First-principles data

Within HSE06, the (110) surface plane of tetragonal Y2NiZn (space group P4/mmm) (4.8 Å film) is found to have a density of states within about 0.2 eV of the Fermi level of 0.604 states/eV per atom.
Within PBEsol, the (110) surface plane of tetragonal PtAg (space group P4/nmm) (3.9 Å film) (remark: doubtful) is found to have a density of states within about 0.2 eV of the Fermi level of 1.273 states/eV per atom.
Within r²SCAN, the (101) surface plane of tetragonal VRu3Ge2 (space group P4/mmm) (8.5 Å film) is found to have a density of states within about 0.2 eV of the Fermi level of 0.660 states/eV per atom and a largest spin moment on one atom of 0.000 μB.
orthorhombic PtPd5GeSi2 (space group Amm2) was studied in PBEsol, where its density of states within about 0.2 eV of the Fermi level equals 0.202 states/eV per atom, its shear modulus (Hill average) equals 52.18 GPa, its Young's modulus (Hill average) equals 143.8 GPa, its Poisson's ratio (Hill average) equals 0.378, its longitudinal speed of sound in a polycrystal equals 4.914 km/s and its transverse speed of sound in a polycrystal equals 2.176 km/s.
A (110) surface slab of LaScAgGa (about 13 Å thick) was studied in HSE06, where its density of states within about 0.2 eV of the Fermi level equals 0.564 states/eV per atom.
Within r²SCAN, the (001) surface plane of cubic zirconium dodecaboride (space group Fm-3m) (11.0 Å film) is found to have a density of states within about 0.2 eV of the Fermi level of 0.153 states/eV per atom.
The (001) surface of ZrGe (space group Pnma) (5.4 Å film) was studied in HSE06, where its density of states within about 0.2 eV of the Fermi level equals 0.435 states/eV per atom.
Within HSE06, the (110) surface plane of tetragonal Ir5CuAl4 (space group P4/mmm) (4.2 Å film) is found to have a density of states within about 0.2 eV of the Fermi level of 0.429 states/eV per atom.
HfAgZn (space group I4mm) was studied in r²SCAN+rVV10, where its density of states within about 0.2 eV of the Fermi level equals 0.721 states/eV per atom and its mean Fermi velocity equals 4.816 10⁵ m/s.
Within r²SCAN, the (10-10) surface plane of hexagonal Mg6MnGa2 (space group P-62m) (13.9 Å film) (remark: not the ground state) is found to have a density of states within about 0.2 eV of the Fermi level of 0.475 states/eV per atom and a largest spin moment on one atom of 4.186 μB.
The (010) surface of HfTiNi2 (space group P21/m) (9.9 Å film) was studied in LDA, where its density of states within about 0.2 eV of the Fermi level equals 0.932 states/eV per atom.
Within v2-sregTM, the (10-10) surface of NiPo (space group P63/mmc) (3.6 Å film) is found to have a density of states within about 0.2 eV of the Fermi level of 0.834 states/eV per atom.